Formula; System; Functional; Remark; Result
layer-ordered wurtzite AlN with dopants filling adjoining basal planes in succession (Mg on 12.5% and Hf on 12.5% of all cation sites); supercell of Al36Mg6Hf6N48, σ_ij = 0 for all components; hybrid DFT (HSE06); the same calculation in r2SCAN+rVV10 missed its lab check; "high-frequency relative permittivity ε_∞ perpendicular to c 4.55; ε∞ (E ∥ c) 4.62"
aqueous conversion of [Mg(SO4)(H2O)5] (octahedral, singlet, ligand bound by 1 sulfuryl O) to [Mg(SO4)(H2O)4] (octahedral, singlet, ligand bound by 2 sulfuryl O); "balanced by liquid water; ligand, in any protonation state: sulfate"; ωB97M-V/SMD//B3LYP-D4 with no outer waters; not checked against measurements; ΔG°(25 °C) 8.3 kJ/mol